r2SCAN+rVV10 predicts that TbSbTe (P4/nmm) (remark: 4f moments left out) has a magnetic moment of 0.00 μ_B/atom.

r²SCAN predicts that KAg2SbO4 (P4122) has a magnetic moment of 0.00 μ_B/atom.